Simulation summary

1. amorphous InZnO_x (In/Zn = 1/5), Zn atom (bonded to 3 O and 1 H; to 4 O without the defect; 1.89 Å from the defect) at an O vacancy holding one H (charge +1; as H on metal; the missing O was bonded to 4 Zn; nearest metals Zn at 1.9 Å, Zn at 1.9 Å, Zn at 2.1 Å, Zn at 2.6 Å and Zn at 3.2 Å): DFT (r2SCAN) (remark: not checked against measurements; a learned potential made the glass; without the cell's charged background, about 0.2 eV higher per unit of positive charge; with the core hole its sign may differ) initial-state contribution to the Zn 1s binding energy shift from the average over Zn atoms in the defect-free film 1.05 eV, Zn 1s BE shift (initial state only, same atom, defective minus pristine) 0.79 eV
2. amorphous Ga-Zn oxide (Ga:Zn = 1:5), Zn atom (bonded to 4 O; 3.52 Å from the defect) at an O vacancy (charge +2; the missing O was bonded to 1 Ga and 3 Zn; nearest metals Zn at 1.8 Å, Zn at 2.1 Å, Zn at 2.3 Å, Ga at 2.5 Å and Zn at 3.2 Å): DFT (r2SCAN) (remark: not checked against measurements; a learned potential made the glass; without the cell's charged background, about 0.2 eV higher per unit of positive charge; with the core hole its sign may differ) initial-state contribution to the Zn 1s binding energy shift from the average over Zn atoms in the defect-free film -0.03 eV, Zn 1s BE shift (initial state only, same atom, defective minus pristine) 0.25 eV